DFT results

Q: What does HSE12s give for the Sc$_2$Co$_2$Si (010) surface (C2/c) (10.0 Å thick)?
A: The calculated energy gap is 0.0 eV.

Q: What does PET-OMat-S (machine-learned potential) give for CdIn$_2$SnAsP$_3$ (Cm)?
A: The atomic volume is 27 Å3/atom.

Q: What does r2SCAN+rVV10 give for PdBaGeSi2 (I4mm, tetragonal) (remark: doubtful: it includes the strain energy of another functional's geometry)?
A: The E$_f$ is -0.5 eV per atom.

Q: What does PBEsol+D3 give for L12 Au$_3$Cu?
A: The density of states within about 0.4 eV of the Fermi energy is 0.243 states/eV per atom.

Task: estimate the PBEsol result for RbMnSe$_2$ (I$\bar{4}$m2).
Answer: density of states within about 0.4 eV of the Fermi energy 0.460 states/eV per atom, spin polarization near the Fermi level 94.26 % and maximum local spin moment 3.651 μB

Task: estimate the r2SCAN result for the Ba$_2$Si$_3$O$_8$ (001) surface (P2$_1$/c) (13.9 Å thick).
Answer: calculated energy gap 1.9 eV

Task: estimate the TM result for the point defect $\mathrm{Mo_{Nb}}$ in a sheet of NbAsSe$_5$ (1 out of 4).
Answer: work function 4.7 eV

Q: What does PBEsol give for the In$_2$Al$_3$P$_3$As$_2$ (100) surface (Imm2) (8.1 Å thick)?
A: The E$_{vac}$ − E$_{CBM}$ is 4.2 eV.

Task: estimate the r2SCAN result for the La$_2$Rh$_2$Zn (001) surface (C2/c) (11.5 Å thick).
Answer: work function 3.4 eV

Q: What does PBEsol give for the point defect $\mathrm{V_{Ba}}$[0] (next to 2 Ag and 1 Au) in Ba$_8$AuAg$_3$ (R$\bar{3}$m) (24-atom supercell, elemental reference states)?
A: The defect formation enthalpy ΔH$_f$ is 1.6 eV.

Task: estimate the PBEsol result for the (110) surface of PdAu2Sn4 (C2/m) (3.9 Å film).
Answer: work function 4.4 eV

Task: estimate the r2SCAN+rVV10 result for the (110) surface of Fe5O8 (C2/m) (14.3 Å film).
Answer: calculated energy gap 0.0 eV

Q: What does HSE06 give for Cs$_2$Cu$_2$SSe (Amm2)?
A: The atomic volume is 36 Å3/atom.

Task: estimate the r2SCAN result for a (100) film of MnPd2Ga (about 8 Å thick ({110} on the underlying tetragonal axes), with Al for the outermost Ga) (remark: doubtful).
Answer: density of states within about 0.2 eV of the Fermi energy 0.429 states/eV per atom and spin polarization near the Fermi level -11.40 %

Task: estimate the HSE06 result for Sb substituting for Si in Pd5Si (Cmcm) (1 in 6).
Answer: ΔE$_{sub}$ 1.1 eV

Task: estimate the MACE-MPA-0+D3(BJ) (machine-learned potential) result for a neutral Se vacancy (site 4 of 5) in ZrSn4Se10 (P-3m1) (45-atom cell, from the pure elements).
Answer: defect formation enthalpy ΔH$_f$ 1.3 eV

Task: estimate the r2SCAN result for the point defect $\mathrm{Cl_{S}}$ (next to 2 Ba and 4 Sr) in BaSr$_3$S$_4$ (Cmmm) (1 out of 16).
Answer: calculated max. energy gap near E$_F$ 2.822 eV and calculated energy gap between occupied and unoccupied states 0.000 eV

Task: estimate the SCAN+rVV10 result for the point defect $\mathrm{N_{O}}$ (next to 1 Fe) in Sr$_4$FeSbO$_8$ (Cmmm) (1 out of 16) (remark: not the ground state; doubtful: it includes the strain energy of another functional's geometry).
Answer: ΔE$_{sub}$ 4.4 eV

Task: estimate the PBEsol result for a (001) film of Ba$_2$Sr$_2$Zn (approximately 13 Å thick, indexed in the ordered unit cell, with Ca on the outermost Sr sites).
Answer: work function 2.7 eV

Q: What does HISS give for the Ti$_5$TaRu$_6$ (001) surface (Immm) (19.5 Å thick)?
A: The calculated energy gap is 0.0 eV.

Q: What does LDA give for a neutral Cu interstitial in Cd2SnSiAs4 (I-42m) (32-atom cell)?
A: The density of states within about 0.4 eV of the Fermi energy is 0.157 states/eV per atom.

Task: estimate the PBEsol result for the InAl$_3$P$_2$Sb$_2$ (11$\bar{2}$0) surface (R3m) (10.5 Å thick).
Answer: ionisation energy 5.1 eV

Task: estimate the r2SCAN+SOC result for CsK2Au2 (Cmc21).
Answer: density of states within about 0.2 eV of the Fermi energy 0.514 states/eV per atom

Task: estimate the PET-OMAD-S (machine-learned potential) result for Mg2PtPd3 (Cmmm).
Answer: shear modulus (VRH average) 50.59 GPa, Young's modulus (Voigt–Reuss–Hill average) 135.1 GPa, ν$_{VRH}$ 0.336, longitudinal wave speed c$_L$ in a polycrystal 4.462 km s⁻¹, polycrystalline shear wave velocity 2.219 km s⁻¹ and Debye temperature from elastic wave velocities 299.5 K